First-principles data

Compound  Space group  Case  Functional  Remark  Result
InAs (indium monoarsenide)  -  substitutional Mn on the In site (MnIn), charge -1, 5 unpaired electrons, no free-carrier scattering, 1e20 defects/cm³  PBEsol (partly with r2SCAN force constants) + T-matrix and Boltzmann transport  the same calculation in r2SCAN missed its lab check on dopants that give free carriers; the defect's scattering is probably a little low; leaves out scattering by the defect's spin or reorientation; the change in the bonds probably reaches beyond the atoms calculated; the host's gap nearly or wholly closes in this functional  lattice thermal conductivity at 300 K (with only the defect's force-constant change) 16.2 W/(m K)
c-boron nitride  -  substitutional Fe on the B site (FeB), charge -2, 3 unpaired electrons, no free-carrier scattering, 1e20 defects/cm³  r2SCAN + T-matrix and Boltzmann transport  this method missed its lab check on dopants that give free carriers; the defect's scattering is probably a little low; leaves out scattering by the defect's spin or reorientation  lattice thermal conductivity at 300 K (free paths limited by boundaries to 20 nm) 52.7 W/(m K); lattice thermal conductivity at 300 K (free paths limited by boundaries to 100 nm) 121 W/(m K); lattice thermal conductivity at 300 K (free paths limited by boundaries to 1000 nm) 203 W/(m K)
β-gallia  -  substitutional Sr on the Ga site (SrGa), octahedral Ga site, charge -1, no free-carrier scattering, 1e20 defects/cm³, averaged over directions  r2SCAN + T-matrix and Boltzmann transport  this method missed its lab check on dopants that give free carriers; the defect's scattering is probably a little low  lattice thermal conductivity at 300 K (with only the defect's force-constant change) 14.2 W/(m K)
ZnInGaO$_{4}$ (IGZO)  R3m  substitutional As on the O site (AsO), ordered model, (1 Ga + 3 Zn)-coordinated O site, neutral, 1 unpaired electron, averaged over directions  PBEsol (partly with r2SCAN force constants) + T-matrix and Boltzmann transport  the same calculation in r2SCAN missed its lab check; leaves out scattering by the defect's spin or reorientation; rough, as it's largely extrapolated to long waves; the real, disordered material conducts heat much less well  lattice thermal conductivity at 300 K (1e21 defects/cm³) 5.93 W/(m K)
ZnTe  F-43m  Ge on Te's site, charge -2, no free-carrier scattering  PBEsol (partly with r2SCAN force constants) + T-matrix and Boltzmann transport  the same calculation in r2SCAN missed its lab check on dopants that give free carriers; the defect's scattering is probably a little low; the change in the bonds probably reaches beyond the atoms calculated  lattice thermal conductivity at 300 K (1e17 defects/cm³) 21.6 W/(m K); lattice thermal conductivity at 300 K (1e18 defects/cm³) 21.5 W/(m K); lattice thermal conductivity at 300 K (1e19 defects/cm³) 20.9 W/(m K); lattice thermal conductivity at 300 K (1e20 defects/cm³) 16.8 W/(m K); lattice thermal conductivity at 300 K (1e21 defects/cm³) 7.78 W/(m K)
beta-trisilicon tetranitride  -  substitutional Hf on the Si site (HfSi), charge -2, no free-carrier scattering, 1e20 defects/cm³, averaged over directions  PBEsol (partly with r2SCAN force constants) + T-matrix and Boltzmann transport  the same calculation in r2SCAN missed its lab check on dopants that give free carriers; the defect's scattering is probably a little low; this method makes the pure crystal's conductivity far too high  lattice thermal conductivity at 300 K (free paths limited by boundaries to 20 nm) 13.4 W/(m K); lattice thermal conductivity at 300 K (free paths limited by boundaries to 100 nm) 20.5 W/(m K); lattice thermal conductivity at 300 K (free paths limited by boundaries to 1000 nm) 27.7 W/(m K)
GaSb (gallium(III) antimonide)  -  substitutional Na on the Ga site (NaGa), charge -2, Na relaxed off the site, like an interstitial beside a vacancy, no free-carrier scattering, 1e20 defects/cm³  r2SCAN + T-matrix and Boltzmann transport  this method missed its lab check on dopants that give free carriers; the defect's scattering is probably a little low  lattice thermal conductivity at 300 K (free paths limited by boundaries to 20 nm) 2.76 W/(m K); lattice thermal conductivity at 300 K (free paths limited by boundaries to 100 nm) 4.55 W/(m K); lattice thermal conductivity at 300 K (free paths limited by boundaries to 1000 nm) 7.43 W/(m K)
monoclinic hafnium dioxide  P2$_{1}$/c  Cu in an interstitial position (Cu$_{\mathrm{i}}$), charge +1, no free-carrier scattering, 1e20 defects/cm³, averaged over directions  r2SCAN + T-matrix and Boltzmann transport  this method missed its lab check on dopants that give free carriers; the defect's scattering is probably a little low; the host's anharmonic force constants fit less well than usual  lattice thermal conductivity at 300 K (free paths limited by boundaries to 20 nm) 4.91 W/(m K); lattice thermal conductivity at 300 K (free paths limited by boundaries to 100 nm) 7.41 W/(m K); lattice thermal conductivity at 300 K (free paths limited by boundaries to 1000 nm) 10.1 W/(m K)
rutile tin(IV) oxide  P4$_{2}$/mnm  substitutional La on the Sn site (LaSn), charge -1, no free-carrier scattering, 1e20 defects/cm³, averaged over directions  PBEsol (partly with r2SCAN force constants) + T-matrix and Boltzmann transport  the same calculation in r2SCAN missed its lab check on dopants that give free carriers  lattice thermal conductivity at 300 K (with only the defect's mass change) 37.9 W/(m K)
3C-SiC  F-43m  Mg on C's site, neutral, Mg relaxed off the site, like an interstitial beside a vacancy, 1e20 defects/cm³  HSE06 (partly with r2SCAN force constants) + T-matrix and Boltzmann transport  the same calculation in r2SCAN missed its lab check; may not be converged in the phonon mesh; from a small supercell, whose images affect the defect strongly  lattice thermal conductivity at 300 K (free paths limited by boundaries to 20 nm) 24.6 W/(m K); lattice thermal conductivity at 300 K (free paths limited by boundaries to 100 nm) 45.5 W/(m K); lattice thermal conductivity at 300 K (free paths limited by boundaries to 1000 nm) 73.5 W/(m K)
ZnO (zinc monoxide)  -  substitutional Ce on the Zn site (CeZn), charge +2, no free-carrier scattering, averaged over directions  PBEsol (partly with r2SCAN force constants) + T-matrix and Boltzmann transport  the same calculation in r2SCAN missed its lab check on dopants that give free carriers; the defect's scattering is probably a little low  lattice thermal conductivity at 300 K (1e17 defects/cm³) 46.2 W/(m K); lattice thermal conductivity at 300 K (1e18 defects/cm³) 45.1 W/(m K); lattice thermal conductivity at 300 K (1e19 defects/cm³) 38.3 W/(m K); lattice thermal conductivity at 300 K (1e20 defects/cm³) 21.8 W/(m K); lattice thermal conductivity at 300 K (1e21 defects/cm³) 7.30 W/(m K)
α-Al2O3  -  Bi atom occupying an Al lattice site, +2 charge state, 1 × 10²⁰ defects per cm³, excluding phonon scattering by free carriers  HSE06 (partly with r2SCAN force constants) + T-matrix and Boltzmann transport  the same calculation in r2SCAN missed its lab check on dopants that give free carriers; the defect's scattering is probably a little low; may not be converged in the phonon mesh  lattice thermal conductivity at 300 K (perpendicular to c) 23.4 W/(m K); lattice thermal conductivity at 300 K (along c) 24.4 W/(m K)